We ran r²SCAN+rVV10 on the neutral V_Cu defect in CuGa₃Se₅ in #21 (Cu-rich) and found that its E_form is 0.76 eV.
We ran r²SCAN on a neutral O vacancy in CuTaO3 in R-3c (O-rich) and found that its E_form is 4.45 eV.
We ran r²SCAN+rVV10 on the neutral V_Ag defect in AgIn₃Se₄Te in #1 (Ag-rich) and found that its E_form is 1.04 eV.
When the neutral V_N defect in Li₁₄N₁₄UZr₆ in #147 (N-rich) is calculated with r²SCAN, the E_form is 4.36 eV.
When the neutral V_N defect in MgMnN₅W₃ in #160 (N-rich) is calculated with r²SCAN, the E_form is 0.41 eV.
We ran r²SCAN on the neutral V_Sc defect in PbS₄Sc₂ in #62 (Sc-rich) and found that its E_form is 7.55 eV.
We ran r²SCAN on the neutral V_N defect in CoGa₂N₃ in #115 (N-rich) and found that its E_form is 1.18 eV.
When the neutral V_Ho defect in HoIrSn in #189 (Ho-rich) is calculated with r²SCAN, the E_form is 4.14 eV.